Crystal; Symmetry; System; Theory; Calculated band gap [eV]
C4H5F2NO2; P2_1/c, No. 14; at 1.5 GPa; Hartree-Fock; 15.64
PtRb2F6; P-3m1, No. 164; -; SCAN; 3.31